Calculated properties

trigonal Pb2SrSi2 [P-3m1]; MACE-MPA-0 (machine-learned potential); c11: 57.15 GPa; c12: 56.38 GPa; c13: 30.47 GPa; c33: 49.74 GPa; c44: 24.39 GPa
cubic TaZrF6 [Fm-3m]; PET-OMat-S (machine-learned potential); c11: 217.0 GPa; c12: 23.26 GPa; c44: -2.96 GPa
cubic CuTa3 [Pm-3m]; EAM (force field); c11: 63.76 GPa; c12: 172.8 GPa; c44: 103.2 GPa
CuTa [Pm-3m]; EAM (force field); c11: 155.8 GPa; c12: 161.1 GPa; c44: 98.67 GPa
trigonal ScLaO3 [P3m1]; DFT-PBE (remark: doubtful: the cell is unstable against strain in DFT); c11: 181.8 GPa; c12: 135.1 GPa; c13: 63.71 GPa; c33: 110.5 GPa; c44: 54.20 GPa
Ag3NiAl4 [R3]; EAM (force field); c11: 49.82 GPa; c12: 113.6 GPa; c13: 75.85 GPa; c33: 118.3 GPa; c44: -17.74 GPa
tetragonal NiRhFe2 [P4/mmm]; PET-OMat-S (machine-learned potential); c11: 170.9 GPa; c12: 183.3 GPa; c13: 131.5 GPa; c33: 262.9 GPa; c44: 93.40 GPa
tetragonal AlCuNi [I-4m2]; MACE-MPA-0 (machine-learned potential); c11: 113.3 GPa; c12: 92.93 GPa; c13: 102.7 GPa; c33: 106.8 GPa; c44: 1.75 GPa
HfNb3O8 [P-42m]; SevenNet-l3i5 (machine-learned potential); c11: 320.9 GPa; c12: 159.3 GPa; c13: 98.50 GPa; c33: 207.3 GPa; c44: -17.77 GPa
tetragonal SnO2 [P4_2/nmc]; DFT-PBE (remark: doubtful: the cell is unstable against strain in DFT); c11: 220.1 GPa; c12: 210.5 GPa; c13: 66.13 GPa; c33: 165.7 GPa; c44: -11.34 GPa
rhombohedral AlScO3 [R3m]; MACE-MPA-0+D3(BJ) (machine-learned potential) (remark: doubtful: the cell is unstable against strain in DFT); c11: 129.5 GPa; c12: 250.9 GPa; c13: 107.7 GPa; c33: 220.9 GPa; c44: 41.98 GPa
cubic Ti4GeC3 [P-43m]; DFT-PBE; c11: 159.6 GPa; c12: 114.0 GPa; c44: -3.23 GPa
Mo6NiSe8 [R-3]; MACE-MPA-0 (machine-learned potential); c11: 46.69 GPa; c12: 16.61 GPa; c13: 34.27 GPa; c33: 144.2 GPa; c44: 25.56 GPa
NaSr2Ta3O10 [P4/mmm]; DFT-PBE (remark: doubtful: the cell is unstable against strain in DFT); c11: 284.9 GPa; c12: 26.55 GPa; c13: 49.64 GPa; c33: 116.3 GPa; c44: -371.9 GPa
tetragonal TiCuRbN2 [P-4m2]; PET-OMat-S+D3(BJ) (machine-learned potential) (remark: doubtful: the cell is unstable against strain in DFT); c11: 176.4 GPa; c12: 81.08 GPa; c13: 26.05 GPa; c33: 121.4 GPa; c44: -13.83 GPa
tetragonal Fe2Ni2Co [I4/mmm]; MACE-MPA-0 (machine-learned potential); c11: 189.8 GPa; c12: 190.8 GPa; c13: 164.1 GPa; c33: 239.1 GPa; c44: 121.7 GPa